First-principles data

Al3Rh (#194), silicon substitutional on aluminum (SiAl) (3-fold site), 1 in 24
functional: PET-OMat-S (machine-learned potential)
energy of substitution: 0.77 eV

Al2Zn2Mg (#139), (100)-oriented surface, 7.7 Å film
functional: LDA
calculated E_gap: 0.00 eV

Al2Ag4Mg (#166), (0001)-oriented surface, 6.9 Å film
functional: PBEsol
γ_surf: 0.86 J m⁻²

ReAl12 (Im-3), (001) surface, 11.2 Å film
functional: PBEsol
DOS near EF (about ±0.2 eV): 0.405 states/eV per atom

In3CuPd12 (#123), cadmium substitutional on indium (CdIn) (site 1 of 2), 1 in 6
functional: LDA
DOS near EF (about ±0.4 eV): 0.855 states/eV per atom

LuLiRb2Cl6 (#225)
functional: r²SCAN+D3(BJ)
calculated largest gap near EF: 5.834 eV
calculated gap between the highest occupied and lowest unoccupied levels: 5.834 eV

Ga2V8C3N3 (#164), iron substitutional on gallium (Fe_Ga), 25% Fe
functional: r²SCAN
remark: doubtful
lattice parameter a: 2.924 Å
c-axis lattice parameter: 22.30 Å
mean dopant–neighbour distance over the 12 closest atoms: 2.794 Å
ΔV_atom/V_atom: 0.552 %

AlPd4Sc5 (#123)
functional: PET-OMat-S (machine-learned potential)
enthalpy of formation: -0.81 eV atom⁻¹

In3GaAs4 (Pmm2)
functional: PBEsol
calculated gap between the highest occupied and lowest unoccupied levels: 0.000 eV

orthorhombic CaF2, tungsten substitutional on calcium (WCa), 1 in 8
functional: r²SCAN
total spin magnetic moment of the cell: 4.001 Bohr magnetons
largest atomic spin magnetic moment: 2.969 Bohr magnetons

Ag3Sc2 (#139), (110)-oriented surface, 9.8 Å film
functional: r²SCAN
γ_surf: 1.21 J m⁻²

AlAuY (#62), platinum substitutional on gold (PtAu), 1 in 8
functional: LDA
DOS near EF (about ±0.4 eV): 0.571 states/eV per atom

Al3In2Sb5 (#44)
functional: PET-MAD-S 1.6 (machine-learned potential)
wavenumber of the lowest-lying optical phonon at the Brillouin zone centre (negative if imaginary): 40.47 cm-1

Y3As2Bi (#164)
functional: PBEsol
DOS near EF (about ±0.4 eV): 0.236 states/eV per atom

BiAgCuO4 (#2)
functional: SevenNet-0 (machine-learned potential)
bulk modulus B0: 111 GPa

Al4Ag3CuPt2Rh2Ti4 (#121)
functional: r²SCAN
enthalpy of formation: -0.60 eV atom⁻¹

PdSrTe (#194), iodine substitutional on tellurium (ITe), 1 in 18
functional: PET-OMAD-S (machine-learned potential)
energy of substitution: 0.56 eV

K2FeNiCl6 (C2)
functional: HSE06
magnetic moment per atom: 0.60 μ_B/atom

Fe4Mn3 (#12), (100)-oriented surface, 8.0 Å film
functional: TM
E_vac − EF: 4.12 eV

Zr5CN4 (#71), (010)-oriented surface, 9.1 Å film
functional: AM05
DOS near EF (about ±0.2 eV): 0.324 states/eV per atom

NiCo3 (#194), (0001)-oriented surface, 7.9 Å film
functional: PBEsol
E_vac − EF: 5.20 eV

Sn3Sb2As (#139)
functional: HSE06
DOS near EF (about ±0.2 eV): 0.367 states/eV per atom

HgS (#136), (100)-oriented surface, 14.3 Å film
functional: HSEsol+SOC
electron affinity: 5.07 eV

Ag6GaSn (P4/mmm), Cd substituting for Ag (next to 8 Ag and 4 Ga), 1 in 24
functional: r²SCAN+rVV10
remark: doubtful
DOS near EF (about ±0.4 eV): 0.263 states/eV per atom

Sc2NiZn3 (R-3m), neutral Sc-on-Zn antisite, 24-atom cell
functional: PBEsol
DOS near EF (about ±0.4 eV): 0.844 states/eV per atom

half-Heusler RhHfAs, (110)-oriented surface, 10.6 Å film
functional: HSE06
electron affinity: 3.70 eV

Al4AuPt3Y2 (#115), copper substitutional on platinum (CuPt) (4-fold site), 1 in 12
functional: r²SCAN
energy of substitution: 1.54 eV

Zr4AsN2S (#187), neutral missing zirconium atom (VZr) (site 1 of 2), 32-atom cell
functional: HSE06
DOS near EF (about ±0.4 eV): 0.232 states/eV per atom

Zn5Mg2STe6 (#160), neutral sulfur antisite on the tellurium site (STe) (site 1 of 6), 42-atom cell, from the pure elements
functional: SevenNet-0+D3(BJ) (machine-learned potential)
energy of formation: -1.25 eV

Al5InSc2N8 (#6), neutral missing nitrogen atom (VN) (site 5 of 8), 32-atom cell, from the pure elements
functional: r²SCAN
energy of formation: 2.83 eV

ScLa2 (#155), (10-10)-oriented surface, 3.6 Å film
functional: LDA
E_vac − EF: 2.90 eV

Ag5La4Sr, slab model of the (110) surface, about 8 Å thick, with Cd for the outermost Ag
functional: r²SCAN
E_vac − EF: 3.26 eV